DFT results

compound  space group  system  observed  theory  remark  result
Ru  P63/mmc  (30-32) slab, vicinal, unreconstructed, terrace plane: (10-11), terrace termination: short d12, edge termination: lowest PBEsol energy, min. CN: 8 (Ru)  Ru (hexagonal close packed, P63/mmc): work function = 4.71 eV  DFT (PBEsol)  not checked against measurements  electron work function 5.0 eV
InGaZnO4  P2/m  interstitial H next to interstitial O, Ga and Zn ordered in rows, charge 0, spin 1/2, about C1 symmetry, nucleus: Zn with 5 O at 1.96 to 2.05 Å, 2.05 Å from the atom with the most spin  -  HSE06 hybrid DFT  this charge is never the stable one; the isotropic part lacks core polarization  a_iso(⁶⁷Zn) -19.5 MHz; axial component (A∥ − A_iso)/2 of the ⁶⁷Zn hyperfine tensor 0.96 MHz
Al  Fm-3m  Ti-F pair (Ti on Al's site and F off-centre on a vacant Al site), 108-site supercell, 4.19 Å apart, on lattice sites 2.82 Å apart, sharing no host neighbours, F beside 3 Al  -  r2SCAN meta-GGA  this method missed its lab check on indium's pairs in Cu and Ag; may include binding to the vacancy beside F; the interaction reaches far, so further shells and periodic images may matter  pair binding energy (positive when binding is favorable) -0.180 eV
LuNiGa2  Cmcm  r2SCAN structure, axes a < c < b  -  r2SCAN + Boltzmann transport with a constant mean free path  this method missed its lab check  apparent carrier conc. n_Hall at 295 K (from magnitude of avg. RH) 1.63 ×10²² cm⁻³; Hall mobility per nm of mean free path at 295 K 2.32 cm2/V·s
the reaction CH3CH2CH2C* → CH2CH2CH2C* + H* on Ir(211)  -  -  -  optB88-vdW//rev-vdW-DF2  not checked against measurements  ΔE of reaction with adsorbates at infinite separation -0.53 eV
sixth intermediate in the aqueous cleavage of the Si-N bond of Si(NH2)F2-NHSiH3 (a cluster model of silicon nitride) by water (helped by H3PO4)  -  3 further explicit waters, etchant at 1 mol/L, associative path; at this point: adduct  -  B3LYP-D4/C-PCM  -  Si–N_LG distance (LG: leaving group) 1.947 Å
atomic B on the Si-terminated C54-TiSi2(111) surface  -  axes a < b < c, 1.5 B atoms/nm², most stable site  -  RPBE on rescaled rev-vdW-DF2 geometries  the same calculation in rev-vdW-DF2 missed its lab check on pure metals; the clean surface is partly reconstructed  ΔE_B = E(B*) + (3/2) E(H2, gas) − E(*) − E(BH3, gas) -0.49 eV
α-quartz SiO2  -  H(i)-B(Si) complex, charge -1, spin 1/2, about C1 symmetry, nucleus: O with 2 Si at 1.61 Å, 2.43 Å from the atom with the most spin  -  HSE06 hybrid DFT  this charge is never the stable one  oxygen-17 hyperfine interaction tensor eigenvalue closest to zero -9.06 MHz; ¹⁷O A-tensor eigenvalue of intermediate magnitude -9.12 MHz; ¹⁷O HFC principal value Aii (greatest in magnitude) -19.9 MHz; core-polarization contribution to the ¹⁷O isotropic hyperfine coupling constant 2.46 MHz
reactant complex of the gas-phase oxidative addition Rh(MeCp) + HI → RhH(MeCp)I  -  triplet electronic state  -  ωB97X-D3(BJ)  -  r_I–H (bond cleaved in the reaction) 1.62 Å; Mayer bond index of the I-H bond that the reaction cleaves 0.94; rhodium–iodine distance for the bond that the reaction forms 2.59 Å; Rh–I Mayer BO (bond made in the reaction) 0.57; rhodium–hydrogen distance for the bond that the reaction forms 3.47 Å; Rh–H Mayer BO (bond made in the reaction) 0.02
gaseous WH(NH2)Cp2  -  -  -  ωB97X-D3(BJ)  -  total dipole moment 1.64 D
amorphous 1:1:2 indium-gallium-zinc oxide  -  O atom (bonded to 1 In and 3 Zn; 2.68 Å from the defect) at interstitial H (charge -1; as H on metal; nearest metals Ga at 1.6 Å, Zn at 2.1 Å, Zn at 3.0 Å, In at 3.2 Å and Zn at 3.3 Å)  -  HSE06 on r2SCAN geometries  such values missed their lab check; a learned potential made the glass; usually not the lowest form at this charge; includes a lasting rearrangement of the glass  ¹⁷O QCC (C_Q) 3.73 MHz
NiAl  Pm-3m  Sc on Al's site at the antiphase boundary on (112), with a shift of 1/2[11-1]  -  r2SCAN meta-GGA  -  scandium Bader net charge at the nearest site to the fault plane 1.44 e; dNN(Sc), site closest to fault plane 2.524 Å; net atomic charge of Sc from Bader analysis, far from the fault 1.48 e; Sc nearest-neighbour distance far from the fault plane 2.542 Å; relaxation volume Ω_rel in the bulk-like region distant from the fault 7.4 Å³